amorphous InGaZnO4, H on metal at an O vacancy holding one H (charge -1; with two electrons trapped on metals)
functional: DFT (r2SCAN)
remark: such values missed their lab check, which had only other elements; a learned potential made the glass; most sites may ionize in a larger cell; some sites aren't minima in HSE06; some sites include a lasting rearrangement of the glass; most sites are probably less stable than at charge +1
average absolute quadrupolar coupling constant C_Q of H-2, 9 sites bonded to 2 In: 0.063 MHz
size of the quadrupole coupling C_Q of ²H, mean over the 7 sites where it's bonded to 1 In and 1 Ga: 0.073 MHz
size of the quadrupole coupling C_Q of ²H, mean over the 13 sites where it's bonded to 1 In and 1 Zn: 0.057 MHz
average absolute quadrupolar coupling constant C_Q of H-2, 7 sites bonded to 2 Zn: 0.068 MHz

a-InGaZnO (In:Ga:Zn = 1:1:2), H on metal at an O vacancy holding one H (charge +1)
functional: DFT (r2SCAN)
remark: such values missed their lab check, which had only other elements; a learned potential made the glass; some sites include a lasting rearrangement of the glass
absolute ²H quadrupole coupling constant C_Q, averaged over 24 sites: 0.055 MHz
lowest absolute value of C_Q(²H) across 24 sites: 0.034 MHz
magnitude of the ²H NQCC C_Q, highest of 24 sites: 0.083 MHz
²H C_Q magnitude std. dev. (1σ, 24 sites): 0.014 MHz
size of the quadrupole coupling C_Q of ²H, mean over the 5 sites where it's bonded to 1 Ga and 1 Zn: 0.067 MHz
size of the quadrupole coupling C_Q of ²H, mean over the 6 sites where it's bonded to 1 In and 1 Zn: 0.044 MHz

a-InGaZnO (In:Ga:Zn = 1:3:6), H on metal at an O vacancy holding one H (charge -1; with two electrons trapped on metals)
functional: LAK on r²SCAN geometries
remark: such values missed their lab check, which had only other elements; a learned potential made the glass; some sites may ionize in a larger cell; some sites aren't minima in HSE06; some sites include a lasting rearrangement of the glass; most sites are probably less stable than at charge +1
absolute ²H quadrupole coupling constant C_Q, averaged over 31 sites: 0.066 MHz
lowest absolute value of C_Q(²H) across 31 sites: 0.029 MHz
magnitude of the ²H NQCC C_Q, highest of 31 sites: 0.099 MHz
²H C_Q magnitude std. dev. (1σ, 31 sites): 0.015 MHz
size of the quadrupole coupling C_Q of ²H, mean over the 7 sites where it's bonded to 1 Ga and 1 Zn: 0.075 MHz
size of the quadrupole coupling C_Q of ²H, mean over the 3 sites where it's bonded to 1 Ga and 2 Zn: 0.049 MHz

a-InGaZnO (In:Ga:Zn = 1:2:1), H on metal at an O vacancy holding two H (charge 0)
functional: LAK on r²SCAN geometries
remark: such values missed their lab check, which had only other elements; a learned potential made the glass; some sites include a lasting rearrangement of the glass
size of the quadrupole coupling C_Q of ²H, mean over the 3 sites where it's bonded to 1 In and 1 Zn: 0.071 MHz

a-InGaZnO (In:Ga:Zn = 1:3:2), H on metal at interstitial H (charge -1)
functional: HSE06 on r²SCAN geometries
remark: such values missed their lab check, which had only other elements; a learned potential made the glass; some sites aren't minima in HSE06; some sites include a lasting rearrangement of the glass; most sites probably have a lower form
size of the quadrupole coupling C_Q of ²H, mean over the 9 sites where it's bonded to 1 In and 1 Zn: 0.051 MHz
average absolute quadrupolar coupling constant C_Q of H-2, 4 sites bonded to 2 Zn: 0.069 MHz

am-Ga2O3, H on metal at an O vacancy holding two H (charge 0)
functional: LAK on r²SCAN geometries
remark: such values missed their lab check, which had only other elements; a learned potential made the glass
absolute ²H quadrupole coupling constant C_Q, averaged over 16 sites: 0.081 MHz
lowest absolute value of C_Q(²H) across 16 sites: 0.052 MHz
magnitude of the ²H NQCC C_Q, highest of 16 sites: 0.109 MHz
²H C_Q magnitude std. dev. (1σ, 16 sites): 0.015 MHz
average absolute quadrupolar coupling constant C_Q of H-2, 5 sites bonded to 1 Ga: 0.081 MHz
average absolute quadrupolar coupling constant C_Q of H-2, 10 sites bonded to 2 Ga: 0.082 MHz

In-Zn-O in the amorphous phase (In:Zn at. ratio 5:1), H on metal at an O vacancy holding two H (charge +2)
functional: LAK on r²SCAN geometries
remark: such values missed their lab check, which had only other elements; a learned potential made the glass; some sites include a lasting rearrangement of the glass
absolute ²H quadrupole coupling constant C_Q, averaged over 7 sites: 0.054 MHz
lowest absolute value of C_Q(²H) across 7 sites: 0.042 MHz
magnitude of the ²H NQCC C_Q, highest of 7 sites: 0.069 MHz
²H C_Q magnitude std. dev. (1σ, 7 sites): 0.010 MHz
average absolute quadrupolar coupling constant C_Q of H-2, 3 sites bonded to 2 In: 0.057 MHz
size of the quadrupole coupling C_Q of ²H, mean over the 3 sites where it's bonded to 1 In and 1 Zn: 0.052 MHz

a-InGaZnO (In:Ga:Zn = 4:1:1), hydroxyl's H at interstitial H (charge -1; with two electrons trapped on metals)
functional: LAK on r²SCAN geometries
remark: such values missed their lab check, which had only other elements; a learned potential made the glass; some sites may ionize in a larger cell; some sites aren't minima in HSE06; most sites include a lasting rearrangement of the glass; most sites are probably less stable than at charge +1
mean magnitude of the nuclear quadrupole coupling constant C_Q of ²H over the 7 sites whose O is bonded to 3 In: 0.246 MHz

amorphous In-Zn oxide (In:Zn = 1:1), H on metal at an O vacancy holding one H (charge -1; with two electrons trapped on metals)
functional: HSE06 on r²SCAN geometries
remark: such values missed their lab check, which had only other elements; a learned potential made the glass; most sites may ionize in a larger cell; some sites aren't minima in HSE06; most sites are probably less stable than at charge +1
average absolute quadrupolar coupling constant C_Q of H-2, 6 sites bonded to 2 Zn: 0.055 MHz

a-InGaZnO (In:Ga:Zn = 5:1:6), hydroxyl's H at an O vacancy holding two H (charge +2)
functional: DFT (r2SCAN)
remark: such values missed their lab check, which had only other elements; a learned potential made the glass; some sites include a lasting rearrangement of the glass
absolute ²H quadrupole coupling constant C_Q, averaged over 7 sites: 0.200 MHz
lowest absolute value of C_Q(²H) across 7 sites: 0.113 MHz
magnitude of the ²H NQCC C_Q, highest of 7 sites: 0.283 MHz
²H C_Q magnitude std. dev. (1σ, 7 sites): 0.063 MHz

amorphous Ga-Zn oxide (Ga:Zn = 1:5), H on metal at an O vacancy holding two H (charge 0)
functional: DFT (r2SCAN)
remark: such values missed their lab check, which had only other elements; a learned potential made the glass; most sites include a lasting rearrangement of the glass
absolute ²H quadrupole coupling constant C_Q, averaged over 16 sites: 0.061 MHz
lowest absolute value of C_Q(²H) across 16 sites: 0.039 MHz
magnitude of the ²H NQCC C_Q, highest of 16 sites: 0.090 MHz
²H C_Q magnitude std. dev. (1σ, 16 sites): 0.016 MHz
size of the quadrupole coupling C_Q of ²H, mean over the 6 sites where it's bonded to 1 Ga and 1 Zn: 0.068 MHz
average absolute quadrupolar coupling constant C_Q of H-2, 6 sites bonded to 2 Zn: 0.063 MHz

a-InGaZnO (In:Ga:Zn = 2:1:3), H on metal at an O vacancy holding two H (charge +2)
functional: HSE06 on r²SCAN geometries
remark: such values missed their lab check, which had only other elements; a learned potential made the glass; some sites include a lasting rearrangement of the glass
absolute ²H quadrupole coupling constant C_Q, averaged over 7 sites: 0.054 MHz
lowest absolute value of C_Q(²H) across 7 sites: 0.029 MHz
magnitude of the ²H NQCC C_Q, highest of 7 sites: 0.068 MHz
²H C_Q magnitude std. dev. (1σ, 7 sites): 0.013 MHz